Calculated properties

At the r2SCAN + T-matrix and Boltzmann transport level, H(N) in c-BN (1E20 defects/cm3 of charge -2, H shifted off its lattice site (interstitial-like, adjacent vacancy), phonon scattering by carriers not included) (remark: this method missed its lab check on dopants that give free carriers) shows a lattice thermal conductivity at 300 K (with only the defect's mass change) of 716 W/(m K).